When GePtSiV [Pm, no. 6] is calculated with rev-vdW-DF2, the calculated electronic band gap is 0.00 eV. When Ba$_{4}$Cu$_{2}$O$_{3}$Se$_{3}$ [Cm, no. 8] is calculated with HSEsol, the calculated electronic band gap is 0.72 eV. When HfMn6Sn6 [P6/mmm] (-0.75% biaxial strain in the (0001) plane) is calculated with WC, the calculated electronic band gap is 0.00 eV. We ran HSEsol on ordered HfS$_{1.5}$Se$_{0.5}$ [P3m1, no. 156] (at p = 8 GPa) (remark: doubtful: the step to a band edge, which was taken from another method's bands, may not hold here) and found that its calculated electronic band gap is 0.50 eV. When MnP-type nickel germanide ((010) plane strained biaxially by +2%) is calculated with rev-vdW-DF2, the calculated electronic band gap is 0.00 eV. We ran PBEsol on As$_{2}$Cu$_{3}$I$_{2}$Ta [Imm2, no. 44] and found that its calculated electronic band gap is 0.00 eV. When Mo$_{3}$N$_{4}$Ta$_{3}$ [P4mm, no. 99] (strained +2.25% in shear between [001] and [110]) is calculated with revPBE, the calculated electronic band gap is 0.00 eV. When cubic perovskite potassium magnesium hydride ((001) plane strained biaxially by -0.75%) is calculated with HSEsol, the calculated electronic band gap is 3.50 eV. We ran PBEsol on Al$_{2}$BInSb$_{4}$ [R3m, no. 160] and found that its calculated electronic band gap is 0.00 eV. When an atomically thin sheet of Sb$_{2}$Se$_{2}$Te (uniaxially strained in-plane by +2.25%, normal to a shortest lattice vector, remaining dimensions unchanged) is calculated with r2SCAN, the calculated electronic band gap is 0.86 eV. We ran HSE06@PBE on CaO$_{4}$Zn$_{3}$ [Amm2, no. 38] (+2% biaxial strain in (010), no Poisson relaxation) and found that its calculated electronic band gap is 2.73 eV. When AsGa$_{3}$P$_{2}$ [P3m1, no. 156] (at p = 6 GPa) is calculated with HSE06@PBE, the calculated electronic band gap is 1.88 eV.